DFT-r2SCAN gives Al5 Mg1 Rh1 [P4/mmm] an interband ε2 (0.5 eV) of 32, an interband ε2 (0.75 eV) of 50, an interband ε2 (1 eV) of 41, an interband ε2 (1.25 eV) of 44, an interband ε2 (1.5 eV) of 48 and an interband ε2 (2 eV) of 37.
r2SCAN shifted to the HSE06 gap predicts that Cs2 In1 Na3 O4 [P21/c] has a refractive index at long wavelengths of 1.78, an electronic permittivity of 3.15, a refractive index at 589 nm of 1.82, a birefringence at long wavelengths of 0.017, a birefringence at 589 nm of 0.019 and a Abbe number of 22.
r2SCAN+rVV10 predicts that Bi2 Ca1 Mn1 [P4/nmm] has a formation energy of -0.52 eV per atom.
DFT-r2SCAN predicts that Co4 Ga3 Mn1 [Pmmm] has a magnetisation of 0.63 T and a spin polarisation at Fermi level of 46 %.
r2SCAN+U predicts that Ba1 Mn1 O6 Ru1 [P312] has an electrons per atom (filled shells, Ba 5p) of 5.9, a band centre from the valence band top (filled shells, Ba 5p) of -11.05 eV, an electrons per atom (filled shells, Mn 3d) of 4.8, a band centre from the valence band top (filled shells, Mn 3d) of -4.24 eV, an electrons per atom (filled shells, Ru 4d) of 5.4 and a band centre from the valence band top (filled shells, Ru 4d) of -4.90 eV.
DFT-r2SCAN gives Nb2Ni3Si [R-3m] a shear modulus of 123 GPa, a Young's modulus of 312 GPa, a Poisson ratio of 0.27, a density of 8.36 g/cm³, a hydrostatic bulk modulus of 224 GPa and a universal anisotropy index of 0.01.
DFT-r2SCAN predicts that Co5 Ga1 Y12 [Immm] has a net magnetic moment of 0.00 μB per atom.
r2SCAN+U predicts that Br2 Eu1 Ni1 O2 Sr1 [I4mm] has a largest spin moment within a sphere of 6.68 μB.
DFT-r2SCAN gives BaAgIn2 [Cmcm] a resistivity times mean free path along worst axis of 26.1 ×10⁻¹⁶ Ω m².
DFT-r2SCAN gives Mg3Rh3Zn2B [P-62m] a volume of 13.7 Å³ per atom.
DFT-r2SCAN gives Ag1 Ca2 Mg1 [P4/mmm] a width of hyperbolic range of 0.00 eV and a mean interband ε2 from 800 to 2500 nm of 10.
r2SCAN+rVV10 predicts that LiH6I [Immm] has a hole density of states mass of 6.3 m_e, an effective density of valence states at 300 K of 4e+20 per cm³ and a distance to the next valence band of 0.06 eV.
DFT-r2SCAN predicts that Ga6 Ni3 Y2 [P-62m] has a wavelength (dip in reflectance) of 510 nm and a reflectance (dip in reflectance) of 39 %.
DFT-r2SCAN gives Al1 Ga1 Pt4 Sc2 [P4/mmm] a plasma frequency of 6.08 eV, a rms Fermi velocity of 7.45 ×10⁵ m/s, a resistivity times mean free path of 10.2 ×10⁻¹⁶ Ω m², a lowest plasma frequency of 6.06 eV, a highest plasma frequency of 6.13 eV and a resistivity times mean free path along best axis of 10.1 ×10⁻¹⁶ Ω m².
DFT-r2SCAN gives Al3 Nb12 Ru1 [Pmmm] a states at the Fermi level per eV per atom of its element (Nb 4d) of 1.01, a states at the Fermi level per eV per atom of its element (Ru 4d) of 0.25 and a states at the Fermi level per eV per atom of its element (Al 3p) of 0.24.
DFT-r2SCAN predicts that Co2 Fe7 Hf3 [R-3m] has a nearest neighbours (Fe–Co) of 2.43 Å, a nearest neighbours (Fe–Fe) of 2.43 Å, a nearest neighbours (Hf–Fe) of 2.82 Å and a nearest neighbours (Hf–Co) of 2.83 Å.
r2SCAN+rVV10 predicts that Hg2GeSe [Pmn21] has a band centre from the Fermi level (filled shells, Se 4p) of -3.71 eV.
GW (G₀W₀@r2SCAN) gives B12 H12 Tl2 [Fm-3] a calculated band gap of 6.49 eV.
DFT-r2SCAN gives Hf2 K1 N3 [Cmcm] an energy above hull of 149 meV/atom, a cohesive energy of 6.12 eV/atom, a density of 7.76 g/cm³ and a formation energy with spin-orbit coupling of -1.459 eV/atom.
DFT-r2SCAN gives Np1 O6 Pt1 Rb2 [I4/mmm] a unscreened plasma energy of free electrons of 1.64 eV, a lowest plasmon of 21.45 eV, a sunlight absorbed by an opaque piece of 75 %, a daylight through a 10 nm film of 67 % and a mean interband ε2 from 800 to 2500 nm of 5.2.
DFT-r2SCAN gives La10 Sb3 Sn3 [P-62m] a net magnetic moment of 0.40 μB per atom.
DFT-r2SCAN predicts that Hf2 O9 Sr3 Ti1 [P-3m1] has a distance to the next valence band of 0.00 eV.
DFT-r2SCAN predicts that Mn2 Si3 Zr3 [Cmcm] has a field gradient Vzz (Mn) of -1.50 ×10²¹ V/m², a field gradient's asymmetry (Mn) of 0.49, a quadrupole coupling size (Mn) of 12.0 MHz and a highest NQR line (Mn) of 3.45 MHz.
DFT-r2SCAN predicts that Co3 Fe1 [P4/nmm] has a width of hyperbolic range of 0.00 eV and a mean interband ε2 from 800 to 2500 nm of 22.
DFT-r2SCAN gives ordered W0.25Mo0.75 [Immm] (remark: metallic, and in good metals electrons carry most of the heat) an electronic thermal conductivity by Wiedemann Franz at 300 K of 130 W/(m K), a bulk over shear modulus of 2.10, a longitudinal sound speed of 6.11 km/s, a transverse sound speed of 3.30 km/s, a mean sound speed of 3.68 km/s, a Debye temperature of 437 K and a minimum lattice thermal conductivity of 1.1 W/(m K).
r2SCAN+U predicts that Bi2AuPuO8 [P-1] has a net magnetic moment of 0.08 μB per atom.
r2SCAN+U gives NaZnVF6 [P-31c] an electron density of states mass of 9.1 m_e, an effective density of conduction states at 300 K of 6.8e+20 per cm³, a distance to the next conduction band of its spin of 0.00 eV, a distance to the conduction bottom of the other spin of 1.19 eV, a hole density of states mass of 25 m_e and an effective density of valence states at 300 K of 3.1e+21 per cm³.
DFT-r2SCAN predicts that FeAl2 [Pnma] has a states at the Fermi level of 0.41 per eV per atom.
DFT-r2SCAN predicts that Co2 Ir1 Rh1 [P4mm] has a net magnetic moment of 0.00 μB per atom.
DFT-r2SCAN gives F4 Na1 Rh1 [P21/c] a volume of 12.2 Å³ per atom.
r2SCAN+rVV10 gives Fr1 Gd1 Mn1 Se3 [Cmcm] a nearest neighbours (Mn–Se) of 2.49 Å, a nearest neighbours (Gd–Se) of 2.90 Å and a nearest neighbours (Fr–Se) of 3.69 Å.
r2SCAN+U+rVV10 shifted to the HSE06 gap gives RbTi2Cl6 [C2/m] a calculated onset above band gap of 0.00 eV, an onset of direct absorption at 10 per μm of 1.04 eV, a direct absorption at 589 nm of 0.027 per μm and an efficiency of an ideal solar cell 0.5 μm thick by direct absorption of 18.2 %.